Compound & Symmetry & System & Theory & Result \\
\hline
V$_3$Ge & Pm-3n & on the lattice of V3Sn & PBEsol & mean nearest-neighbour (NN) spacing 2.523 Å; avg. NN distance at the Ge site (12 neighbors) 2.740 Å \\
TaSiC$_2$ & P-4m2 & - & PBEsol & elastic stiffness c13 149.7 GPa; elastic stiffness c33 341.5 GPa; elastic stiffness c44 68.12 GPa; direction-averaged Drude plasma frequency 4.661 eV; ħω_p,ab 5.055 eV; unscreened plasma frequency along c 3.751 eV \\